## low-density amorphous InGaZnO4 (5.53 g/cm³), O atom (bonded to 1 In, 1 Ga and 1 Zn; 3.73 Å from the defect) at an O vacancy holding one H (charge +1; as H on metal; the missing O was bonded to 3 In and 1 Ga; nearest metals Ga at 1.9 Å, In at 2.3 Å, In at 2.4 Å, In at 2.5 Å and In at 3.0 Å)
DFT (r2SCAN) results
remark: not checked against measurements; a learned potential made the glass; without the cell's charged background, about 0.2 eV higher per unit of positive charge; with the core hole its sign may differ
initial-state ΔBE(O 1s) vs. the O mean in the defect-free film: -0.01 eV
initial-state O 1s core-level binding energy shift relative to the same atom in the defect-free structure: 0.12 eV